Computed values

| compound | symmetry | system | theory | remark | formation energy [eV] |
|---|---|---|---|---|---|
| antiperovskite Fe3ZnC | - | neutral Va_Fe center, 35-atom cell, from the pure elements | r2SCAN | - | 0.90 |
| Ba2ZnNAs | P21/m, no. 11 | neutral N_i center, 30-atom cell, from the pure elements | r2SCAN+D4 | doubtful: it includes the strain energy of another functional's geometry | 0.61 |
| Ba2Cd2As3 | C2/m, no. 12 | neutral Va_As center (3-fold site), 42-atom cell, from the pure elements | PET-OMat-S (machine-learned potential) | - | 1.54 |
| Ca4PtBiO | I4mm, no. 107 | neutral Va_Bi center, 35-atom cell, from the pure elements | r2SCAN | - | 3.13 |
| CuHg2GaSe4 | I-42m, no. 121 | neutral Va_Se center, 32-atom cell, from the pure elements | PET-OMat-S+D3(BJ) (machine-learned potential) | - | 1.76 |
| NbAu2 | I4/mmm, no. 139 | neutral Au_Nb center, 27-atom cell, Nb-rich | PET-OMat-S (machine-learned potential) | - | 1.26 |
| La2IrAu3Ga4 | P-4m2, no. 115 | neutral Va_Ga center (site 1 of 3), 30-atom cell, from the pure elements | BEEF-vdW | doubtful: it includes the strain energy of another functional's geometry | 0.90 |
| MnPt14Pd | P4/mmm, no. 123 | neutral Va_Pt center (site 3 of 5), 32-atom cell, from the pure elements | r2SCAN | - | 1.16 |
| Hf5Se7Te3 | P3m1, no. 156 | neutral Va_Te center (site 3 of 3), 45-atom cell, from the pure elements | PET-OMAD-S (machine-learned potential) | doubtful: it includes the strain energy of another functional's geometry | 2.28 |
| RuCo2Ni | P4/mmm, no. 123 | neutral Va_Co center, 32-atom cell, from the pure elements | PBEsol | - | 1.80 |
| HfWTi2O8 | C2/m, no. 12 | neutral W_Ti center, 36-atom cell, from the pure elements | r2SCAN | - | 4.39 |
| Tl2ZnI4 | P21, no. 4 | neutral Va_I center (site 2 of 4), 28-atom cell, from the pure elements | PBEsol | - | 2.99 |
| Nb13Au3 | Pmmm, no. 47 | neutral Va_Au center (site 1 of 2), 32-atom cell, Nb-rich | PET-MAD-S 1.6 (machine-learned potential) | - | 2.65 |
| Pt7PdGe2Si6 | Pm, no. 6 | neutral Va_Ge center (next to 6 Pt and 2 Si), 32-atom cell, from the pure elements | PET-OMAD-S (machine-learned potential) | - | 1.06 |
| Ta3MoC2 | P3m1, no. 156 | neutral C_i center, 24-atom cell, from the pure elements | PBEsol | - | -0.15 |
| Ca2Au4AgAl3 | P-4m2, no. 115 | neutral O_i center, 30-atom cell, from the pure elements | HSE06 | doubtful: it includes the strain energy of another functional's geometry | -3.24 |
| Mo2P3As | Cm, no. 8 | neutral As_P center (next to 1 As and 4 Mo), 36-atom cell, from the pure elements | PBEsol | - | 0.85 |
| K3Cu3As2 | R-3m, no. 166 | neutral Cu_As center, 32-atom cell, from the pure elements | r2SCAN | - | 3.54 |
| Cu6TaVTe8 | P-4m2, no. 115 | neutral Ta_Te center (next to 3 Cu and 1 Ta), 32-atom cell, from the pure elements | MS1 | doubtful: it includes the strain energy of another functional's geometry | 5.26 |
| NbW6Mo | P4/mmm | neutral Mo-on-Nb antisite, 32-atom cell, from the pure elements | N12 | doubtful: it includes the strain energy of another functional's geometry | 0.28 |
| Hf4GaN2 | P21/m | neutral Ga vacancy, 28-atom cell, from the pure elements | r2SCAN+D3(BJ) | doubtful: it includes the strain energy of another functional's geometry | 2.16 |
| TiTaV2O6 | R3 | neutral V-on-Ti antisite, 40-atom cell, from the pure elements | PBEsol | doubtful | 1.69 |
| NiCu3Al6 | P3m1, no. 156 | neutral Va_Cu center (site 3 of 3), 30-atom cell, from the pure elements | r2SCAN | - | 0.86 |
| YZr5Zn6 | Immm | neutral Zn vacancy (next to 1 Y, 6 Zn and 7 Zr), 24-atom cell, from the pure elements | PBEsol | - | 1.75 |